DFT results

r2SCAN meta-GGA gives AlNi2Cu3 (P6/mmm) a crystal density of 7.427 g/cc, a nearest-neighbor distance averaged over all atoms of 2.404 Å, a lattice parameter along the a axis of 4.595 Å, a lattice constant c of 4.097 Å and an average nearest-neighbor distance at the 6-coordinate Al site of 2.653 Å.
HSE06 hybrid DFT predicts that sodium tetraiodoaluminate (I-4) has a heat of formation of -1.11 eV/atom.
HSE12 gives GaB2Sb3 (P3m1) a volume of 21.1 Å^3/atom.
HSE06+BSE predicts that Li3TaO4 (C2/m) (+2% biaxial strain in the (001) plane, other dimensions held) has a lowest direct exciton binding energy of 1.161 eV, an energy of the lowest optically active exciton of 2.955 eV and a refractive index at 589 nm including excitonic effects of 2.061.
DFT (PBEsol) predicts that Cu2ScAlSe4 (I-42m) has a heat of formation of -0.76 eV/atom.
DFT-LDA predicts that HfNb2TaN4 (P3m1) has a near-Fermi-level density of states (DOS, window half-width ≈ 0.2 eV) of 0.180 states/eV per atom.
PET-OMat-S (machine-learned potential) gives Ti6CoCuRh4 (I4/mmm) a highest phonon frequency at q = 0 for the cell used in the calculation of 256.9 cm^-1.
MACE-MPA-0 (machine-learned potential) predicts that SrRhP (P-6m2) (remark: without LO-TO splitting) has an ω_max(Γ) of 288 cm^-1.